With DFT-r2SCAN, we obtain for Ni2Pt3 [C2/m] a ρ_calc of 17.11 g/cm3, an energy relative to competing phases of 40 meV per atom, a cohesive energy Ec of 5.36 eV atom⁻¹ and a N(EF) of 0.89 per eV per atom.
Calculations on InAgSiSe4 [I-4, #82] with r2SCAN+rVV10 yield a ρ_calc of 5.30 g/cm3, an energy relative to competing phases of -3 meV per atom and a cohesive energy Ec of 3.58 eV atom⁻¹.